{"formula": "Ag3Pd2", "sg": "P21/m", "xc": "DFT-r2SCAN", "CIELAB lightness L*": 82, "CIELAB a*": 0.00, "yellowness (b*)": 4, "metric chroma C*_ab": 4}
{"formula": "Hf3IrMn2", "sg": "P4/mmm", "xc": "DFT-r2SCAN", "density of states at the Fermi level with spin-orbit coupling [per eV per atom]": 0.59, "atomization energy per atom with SOC [eV per atom]": 5.54}
{"formula": "Ca2Sr2Zn", "sg": "I4/mmm", "xc": "DFT-r2SCAN", "distance between the nearest calcium and zinc atoms [Å]": 3.24, "first-neighbor distance r(Sr–Sr) [Å]": 3.88}
{"formula": "BaIn5Sc4", "sg": "P4/mmm", "xc": "DFT-r2SCAN", "volume-specific absorption cross-section σ_abs/V of a small sphere in H₂O (400–700 nm) [μm²/μm³]": 17, "volume-specific absorption cross-section σ_abs/V of a small sphere in H₂O (700–1350 nm) [μm²/μm³]": 5.1}